Q: What does DLPNO-CCSD(T)/CBS//B3LYP-D4 plus ωB97M-V/SMD solvation give for the aqueous cleavage of the Si-Si bond of Si(SiH3)F2-SiH3 (a cluster model of silicon) by HF (1 further explicit water, etchant at 1 mol/L, direct path with no adduct) (remark: this method missed its lab check; the change with temperature is unreliable)?
A: The decadic logarithm of the Eyring–Polanyi rate per bond in s⁻¹ at 80 °C with etchant at 1 mol dm⁻³ is -7.5.

Task: estimate the r2SCAN-D4/SMD//B3LYP-D4 result for the splitting of SiF<sub>3</sub>-OSi(OH)<sub>3</sub> (model cluster for SiO<sub>2</sub>) at its Si–O bond by the OH⁻ anion together with the N(CH<sub>3</sub>)<sub>4</sub>⁺ cation in aqueous medium (associative route in 1 M pre-associated etchant with 3 extra explicit solvent waters) (remark: this method missed its lab check; the change with temperature is unreliable).
Answer: log10 of the pseudo-first-order Eyring rate constant per bond in s⁻¹ at 80 °C and 1 mol/L preassociated etchant 3.9

Task: estimate the ωB97M-V/C-PCM//B3LYP-D4 result for hydrolytic cleavage of the gallium–nitrogen bond of the GaN model compound Ga(OH)<sub>2</sub>(H<sub>2</sub>O)-NHGa(OH)<sub>2</sub>(H<sub>2</sub>O) by H2O in an aqueous medium (extra explicit H2O: 3, medium: pure water, reaction: hydrolysis) (remark: this method missed its lab check; the change with temperature is unreliable; the metal has fewer neighbors than in many solids, so may react far more easily than its film; the metal may hold too few waters; ωB97M-V's barriers on metals are below measured ones; forms with a further bridge, which can be much lower, were left out).
Answer: log₁₀(k<sub>TST</sub>/s⁻¹) per bond (pure H₂O, 80 °C) 5.4 and log₁₀(k<sub>TST</sub>/s⁻¹) per bond (pure H₂O, 160 °C) 5.1

Task: estimate the LC-ωPBE-D3(BJ)/SMD//B3LYP-D4 result for the aqueous oxidation of the Si-Si bond of SiH2(OH)-SiH2SiH3 (a cluster model of silicon) by H2O2 (3 further explicit waters, etchant at 1 mol/L, multistep oxidation) (remark: this method missed its lab check; the change with temperature is unreliable).
Answer: decadic logarithm of the Eyring–Polanyi rate per bond in s⁻¹ at 80 °C with etchant at 1 mol dm⁻³ -7.8

Task: estimate the r2SCAN-D4/SMD//B3LYP-D4 result for the aqueous cleavage of the Si-Si bond of SiH3-SiH3 (a cluster model of silicon) by water (direct reaction in pure water with 3 more waters included explicitly, no intermediate adduct) (remark: this method missed its lab check; the change with temperature is unreliable).
Answer: log₁₀(k<sub>TST</sub>/s⁻¹) per bond (pure H₂O, 80 °C) -6.7 and log₁₀(k<sub>TST</sub>/s⁻¹) per bond (pure H₂O, 160 °C) -4.4

Q: What does r2SCAN-D4/SMD//B3LYP-D4 give for the cleavage of the Si–N bond of the silicon nitride cluster model Si(OH)<sub>3</sub>-NH<sub>2</sub> by HF in aqueous solution (associative attack at 1 molar etchant, with 3 more water molecules included explicitly) (remark: this method missed its lab check; the change with temperature is unreliable; ωB97M-V's Si-N barriers are far below those from measured etch rates)?
A: The decadic logarithm of the Eyring–Polanyi rate per bond in s⁻¹ at 80 °C with etchant at 1 mol dm⁻³ is 10.4.

Task: estimate the PBE0-D3(BJ)/SMD//B3LYP-D4 result for the aqueous cleavage of the Ge-H bond of GeH(GeH3)2-H (a cluster model of germanium) by water (helped by NH3) (3 more waters included explicitly, 1 mol dm⁻³ etchant, proceeds directly with no adduct) (remark: this method missed its lab check; the change with temperature is unreliable; ωB97M-V's barriers for Ge and SiGe are far above those from measured etch rates).
Answer: decadic logarithm of the Eyring–Polanyi rate per bond in s⁻¹ at 80 °C with etchant at 1 mol dm⁻³ -8.9

Q: What does ωB97M-V/C-PCM//B3LYP-D4 give for the aqueous oxidation of the Si-C bond of Si(OH)3-CH3 (a cluster model of a low-k organosilicate) by peracetic acid (3 extra explicit H2O, [etchant] = 1 M, multistep oxidation pathway) (remark: this method missed its lab check; the change with temperature is unreliable; probably too high, as this functional overestimates saddles with a long O-O bond)?
A: The decadic logarithm of the Eyring–Polanyi rate per bond in s⁻¹ at 80 °C with etchant at 1 mol dm⁻³ is -14.3.

Task: estimate the LC-ωPBE-D3(BJ)/SMD//B3LYP-D4 result for the breaking of the Si-N bond by F⁻(aq) in silicon nitride modeled as the cluster Si(NH<sub>2</sub>)<sub>3</sub>-NH<sub>2</sub> (associative attack at 1 molar etchant, with 3 more water molecules included explicitly) (remark: this method missed its lab check; the change with temperature is unreliable; ωB97M-V's Si-N barriers are far below those from measured etch rates).
Answer: decadic logarithm of the Eyring–Polanyi rate per bond in s⁻¹ at 80 °C with etchant at 1 mol dm⁻³ -0.8

Task: estimate the LC-ωPBE-D3(BJ)/SMD//B3LYP-D4 result for the H<sub>2</sub>O<sub>2</sub>-induced oxidation in water of the Ge–Si linkage in a Ge(SiH<sub>3</sub>)<sub>3</sub>–SiH<sub>3</sub> cluster representing SiGe (oxidation in a single elementary step, 1 molar etchant, 3 more waters included explicitly) (remark: this method missed its lab check; the change with temperature is unreliable; ωB97M-V's barriers for Ge and SiGe are far above those from measured etch rates).
Answer: decadic logarithm of the Eyring–Polanyi rate per bond in s⁻¹ at 80 °C with etchant at 1 mol dm⁻³ -9.5

Q: What does r2SCAN-D4/SMD//B3LYP-D4 give for the aqueous cleavage of the B-F bond of [B(OH)3-F]⁻ by water (helped by HF) (3 further explicit waters, etchant at 1 mol/L, dissociative path) (remark: this method missed its lab check; the change with temperature is unreliable)?
A: The decadic logarithm of the Eyring–Polanyi rate per bond in s⁻¹ at 80 °C with etchant at 1 mol dm⁻³ is 7.4.

Q: What does LC-ωPBE-D3(BJ)/SMD//B3LYP-D4 give for the aqueous cleavage of the Sn-O bond of Sn(OH)3-OSn(OH)3 (a cluster model of SnO2) by acid hydrolysis with H3O⁺ (1 further explicit water, etchant at 1 mol/L, hydrolysis) (remark: this method missed its lab check; the change with temperature is unreliable; the metal has fewer neighbors than in many solids, so may react far more easily than its film; the metal may hold too few waters; with so few waters the separated reactants lie too high, so the etchant seems too reactive; ωB97M-V's barriers on metals are below measured ones; forms with a further bridge, which can be much lower, were left out)?
A: The decadic logarithm of the Eyring–Polanyi rate per bond in s⁻¹ at 80 °C with etchant at 1 mol dm⁻³ is 7.6 and the decadic logarithm of the Eyring–Polanyi rate per bond in s⁻¹ at 160 °C with etchant at 1 mol dm⁻³ is 8.6.

Q: What does LC-ωPBE-D3(BJ)/SMD//B3LYP-D4 give for acid-promoted hydrolysis of the Zr–N linkage in Zr(OH)<sub>3</sub>-NHZr(OH)<sub>3</sub>, a molecular model of surface-oxidised zirconium nitride, by H<sub>3</sub>O⁺ in the aqueous phase (3 extra explicit H2O, [etchant] = 1 M, hydrolysis pathway) (remark: this method missed its lab check; the change with temperature is unreliable; rough, as its top isn't a saddle; the metal has fewer neighbors than in many solids, so may react far more easily than its film; the metal may hold too few waters; ωB97M-V's barriers on metals are below measured ones; forms with a further bridge, which can be much lower, were left out)?
A: The decadic logarithm of the Eyring–Polanyi rate per bond in s⁻¹ at 80 °C with etchant at 1 mol dm⁻³ is 4.9 and the decadic logarithm of the Eyring–Polanyi rate per bond in s⁻¹ at 160 °C with etchant at 1 mol dm⁻³ is 6.5.

Q: What does r2SCAN-D4/SMD//B3LYP-D4 give for the aqueous cleavage of the Si-Si bond of SiH2(OH)-SiH2CH3 (a cluster model of carbon-doped silicon) by OH⁻ (3 further explicit waters, etchant at 1 mol/L, associative path) (remark: this method missed its lab check; the change with temperature is unreliable)?
A: The decadic logarithm of the Eyring–Polanyi rate per bond in s⁻¹ at 80 °C with etchant at 1 mol dm⁻³ is 2.7.

Q: What does LC-ωPBE-D3(BJ)/SMD//B3LYP-D4 give for the aqueous reaction SiF<sub>3</sub>-NHSiH<sub>3</sub> + HF<sub>2</sub>⁻ (Si–N scission, SiN_x cluster model) (no further explicit waters, etchant at 1 mol/L, associative path) (remark: this method missed its lab check; the change with temperature is unreliable; with so few waters the separated reactants lie too high, so the etchant seems too reactive; ωB97M-V's Si-N barriers are far below those from measured etch rates)?
A: The decadic logarithm of the Eyring–Polanyi rate per bond in s⁻¹ at 80 °C with etchant at 1 mol dm⁻³ is 7.4.

Task: estimate the LC-ωPBE-D3(BJ)/SMD//B3LYP-D4 result for the H<sub>2</sub>O<sub>2</sub>-induced oxidation in water of the Al–Sb linkage in an Al(OH)<sub>2</sub>(H<sub>2</sub>O)–SbH<sub>2</sub> cluster representing AlSb (3 extra explicit H2O, [etchant] = 1 M, multistep oxidation pathway) (remark: this method missed its lab check; the change with temperature is unreliable; the metal has fewer neighbors than in many solids, so may react far more easily than its film; the metal may hold too few waters; ωB97M-V's barriers on metals are below measured ones).
Answer: decadic logarithm of the Eyring–Polanyi rate per bond in s⁻¹ at 80 °C with etchant at 1 mol dm⁻³ 1.6

Task: estimate the PBE0-D3(BJ)/SMD//B3LYP-D4 result for the aqueous oxidation of the Ga-Sb bond of Ga(OH)2(H2O)-SbH2 (a cluster model of GaSb) by H2O2 (3 further explicit waters, etchant at 1 mol/L, multistep oxidation) (remark: this method missed its lab check; the change with temperature is unreliable; B3LYP-D4 and ωB97M-V disagree, so the saddle may be misplaced; the metal has fewer neighbors than in many solids, so may react far more easily than its film; the metal may hold too few waters; ωB97M-V's barriers on metals are below measured ones).
Answer: decadic logarithm of the Eyring–Polanyi rate per bond in s⁻¹ at 80 °C with etchant at 1 mol dm⁻³ -1.4

Q: What does LC-ωPBE-D3(BJ)/SMD//B3LYP-D4 give for the cleavage of the Ge-H bond in GeH(GeH<sub>3</sub>)<sub>2</sub>-H (Ge cluster model) by aqueous HF<sub>2</sub>⁻ (4 more waters included explicitly, 1 mol dm⁻³ etchant, proceeds directly with no adduct) (remark: this method missed its lab check; the change with temperature is unreliable; ωB97M-V's barriers for Ge and SiGe are far above those from measured etch rates)?
A: The decadic logarithm of the Eyring–Polanyi rate per bond in s⁻¹ at 80 °C with etchant at 1 mol dm⁻³ is -8.8.

Task: estimate the ωB97M-V/C-PCM//B3LYP-D4 result for Al silicate Al-O bond cleavage by NH<sub>3</sub> (Al(OH)<sub>2</sub>(H<sub>2</sub>O)-OSi(OH)<sub>3</sub> cluster, water as solvent) (3 extra explicit H2O, [etchant] = 1 M, incoming ligand coordinates to the metal first) (remark: this method missed its lab check; the change with temperature is unreliable; the metal has fewer neighbors than in many solids, so may react far more easily than its film; the metal may hold too few waters; ωB97M-V's barriers on metals are below measured ones; forms with a further bridge, which can be much lower, were left out).
Answer: decadic logarithm of the Eyring–Polanyi rate per bond in s⁻¹ at 80 °C with etchant at 1 mol dm⁻³ 4.9

Task: estimate the PBE0-D3(BJ)/SMD//B3LYP-D4 result for the aqueous cleavage of the Ge-Ge bond of Ge(GeH3)(OH)2-GeH3 (a cluster model of germanium) by HF with HCl (associative route in 1 M pre-associated etchant with 3 extra explicit solvent waters) (remark: this method missed its lab check; the change with temperature is unreliable; ωB97M-V's barriers for Ge and SiGe are far above those from measured etch rates).
Answer: log10 of the pseudo-first-order Eyring rate constant per bond in s⁻¹ at 80 °C and 1 mol/L preassociated etchant -9.2

Q: What does r2SCAN-D4/SMD//B3LYP-D4 give for hydrolytic Si–N scission mediated by aqueous HF in a Si(NH<sub>2</sub>)<sub>3</sub>-NH<sub>2</sub> cluster representing silicon nitride (associative attack at 1 molar etchant, with 3 more water molecules included explicitly) (remark: this method missed its lab check; the change with temperature is unreliable; ωB97M-V's Si-N barriers are far below those from measured etch rates)?
A: The decadic logarithm of the Eyring–Polanyi rate per bond in s⁻¹ at 80 °C with etchant at 1 mol dm⁻³ is 3.5.

Task: estimate the DLPNO-CCSD(T)/CBS//B3LYP-D4 plus ωB97M-V/SMD solvation result for the aqueous cleavage of the Si-Si bond of Si(OH)3-SiH2OH (a cluster model of silicon) by F⁻ (3 further explicit waters, etchant at 1 mol/L, associative path) (remark: this method missed its lab check; the change with temperature is unreliable; a lower path may exist).
Answer: decadic logarithm of the Eyring–Polanyi rate per bond in s⁻¹ at 80 °C with etchant at 1 mol dm⁻³ 1.7

Task: estimate the LC-ωPBE-D3(BJ)/SMD//B3LYP-D4 result for the aqueous cleavage of the Si-N bond of SiF2-NH in the ring SiF2NH(SiH2NH)2 (a cluster model of silicon nitride) by water (3 further explicit waters, in pure water, associative path) (remark: this method missed its lab check; the change with temperature is unreliable; ωB97M-V's Si-N barriers are far below those from measured etch rates).
Answer: log₁₀(k<sub>TST</sub>/s⁻¹) per bond (pure H₂O, 80 °C) 3.3 and log₁₀(k<sub>TST</sub>/s⁻¹) per bond (pure H₂O, 160 °C) 3.3

Task: estimate the LC-ωPBE-D3(BJ)/SMD//B3LYP-D4 result for the attack of H<sub>3</sub>PO<sub>4</sub> in water that splits the In–N bond of [In(OH)<sub>3</sub>–NH<sub>2</sub>]⁻ (an anionic cluster modeling InN in an alkaline environment) (3 extra explicit H2O, [etchant] = 1 M, incoming ligand coordinates to the metal first) (remark: this method missed its lab check; the change with temperature is unreliable; the metal has fewer neighbors than in many solids, so may react far more easily than its film; the metal may hold too few waters; ωB97M-V's barriers on metals are below measured ones).
Answer: decadic logarithm of the Eyring–Polanyi rate per bond in s⁻¹ at 80 °C with etchant at 1 mol dm⁻³ 5.4 and decadic logarithm of the Eyring–Polanyi rate per bond in s⁻¹ at 160 °C with etchant at 1 mol dm⁻³ 6.9

Q: What does PBE0-D3(BJ)/SMD//B3LYP-D4 give for hydrolytic cleavage of the silicon–nitrogen bond of the SiCN model compound Si(NH<sub>2</sub>)<sub>3</sub>-NHSi(CH<sub>3</sub>)<sub>3</sub> by H2O in an aqueous medium (associative mechanism, in pure water, 3 extra water molecules treated explicitly) (remark: this method missed its lab check; the change with temperature is unreliable; ωB97M-V's Si-N barriers are far below those from measured etch rates)?
A: The log₁₀(k<sub>TST</sub>/s⁻¹) per bond (pure H₂O, 80 °C) is 0.7 and the log₁₀(k<sub>TST</sub>/s⁻¹) per bond (pure H₂O, 160 °C) is 1.3.

Q: What does ωB97M-V/C-PCM//B3LYP-D4 give for the breaking of the Sn-O bond in a cluster model of SnO<sub>2</sub>, Sn(OH)<sub>3</sub>-OSn(OH)<sub>3</sub>, by aqueous H<sub>2</sub>O<sub>2</sub> along a pathway that preserves the latter's O-O bond (3 extra explicit H2O, [etchant] = 1 M, incoming ligand coordinates to the metal first) (remark: this method missed its lab check; the change with temperature is unreliable; the metal has fewer neighbors than in many solids, so may react far more easily than its film; the metal may hold too few waters; ωB97M-V's barriers on metals are below measured ones; forms with a further bridge, which can be much lower, were left out)?
A: The decadic logarithm of the Eyring–Polanyi rate per bond in s⁻¹ at 80 °C with etchant at 1 mol dm⁻³ is 4.2.

Q: What does LC-ωPBE-D3(BJ)/SMD//B3LYP-D4 give for water attack on Si(SiH<sub>3</sub>)(OH)<sub>2</sub>-H (a cluster analogue of silicon) with Si–H bond rupture in aqueous media (associative mechanism, in pure water, 3 extra water molecules treated explicitly) (remark: this method missed its lab check; the change with temperature is unreliable)?
A: The log₁₀(k<sub>TST</sub>/s⁻¹) per bond (pure H₂O, 80 °C) is -3.0 and the log₁₀(k<sub>TST</sub>/s⁻¹) per bond (pure H₂O, 160 °C) is -1.7.

Task: estimate the PBE0-D3(BJ)/SMD//B3LYP-D4 result for the cleavage of the Si–N bond of the silicon nitride cluster model Si(NH<sub>2</sub>)<sub>2</sub>F-NHSiH<sub>3</sub> by HF in aqueous solution (associative attack at 1 molar etchant, with 2 more water molecules included explicitly) (remark: this method missed its lab check; the change with temperature is unreliable; probably overstates the barrier, as another protonated group would leave first; ωB97M-V's Si-N barriers are far below those from measured etch rates).
Answer: decadic logarithm of the Eyring–Polanyi rate per bond in s⁻¹ at 80 °C with etchant at 1 mol dm⁻³ 4.2

Q: What does LC-ωPBE-D3(BJ)/SMD//B3LYP-D4 give for the HOCl-induced oxidation in water of the Ge–Si linkage in a GeH<sub>2</sub>(SiH<sub>3</sub>)–SiH<sub>3</sub> cluster representing SiGe (oxidation in a single elementary step, 1 molar etchant, 3 more waters included explicitly) (remark: this method missed its lab check; the change with temperature is unreliable; ωB97M-V's barriers for Ge and SiGe are far above those from measured etch rates)?
A: The decadic logarithm of the Eyring–Polanyi rate per bond in s⁻¹ at 80 °C with etchant at 1 mol dm⁻³ is -6.1.

Q: What does PBE0-D3(BJ)/SMD//B3LYP-D4 give for Si–N bond cleavage in the silicon nitride cluster model Si(NH<sub>2</sub>)<sub>3</sub>-N(SiH<sub>3</sub>)<sub>2</sub> by HF with HCl in aqueous solution (associative route in 1 M pre-associated etchant with 3 extra explicit solvent waters) (remark: this method missed its lab check; the change with temperature is unreliable; probably overstates the barrier, as another protonated group would leave first; ωB97M-V's Si-N barriers are far below those from measured etch rates)?
A: The log10 of the pseudo-first-order Eyring rate constant per bond in s⁻¹ at 80 °C and 1 mol/L preassociated etchant is 1.6.

Q: What does LC-ωPBE-D3(BJ)/SMD//B3LYP-D4 give for Si–Sn bond oxidation by peracetic acid in water (Si(OH)<sub>3</sub>–SnH<sub>3</sub> cluster model of SiGeSn) (3 extra explicit H2O, [etchant] = 1 M, multistep oxidation pathway) (remark: this method missed its lab check; the change with temperature is unreliable)?
A: The decadic logarithm of the Eyring–Polanyi rate per bond in s⁻¹ at 80 °C with etchant at 1 mol dm⁻³ is -1.4.

Q: What does LC-ωPBE-D3(BJ)/SMD//B3LYP-D4 give for H<sub>3</sub>PO<sub>4</sub>-mediated Si–O bond hydrolysis in Si(OH)<sub>3</sub>–OSiH<sub>3</sub> (SiO<sub>2</sub> cluster model) in water (associative attack at 1 molar etchant, with 3 more water molecules included explicitly) (remark: this method missed its lab check; the change with temperature is unreliable)?
A: The decadic logarithm of the Eyring–Polanyi rate per bond in s⁻¹ at 80 °C with etchant at 1 mol dm⁻³ is -1.3 and the decadic logarithm of the Eyring–Polanyi rate per bond in s⁻¹ at 160 °C with etchant at 1 mol dm⁻³ is -0.8.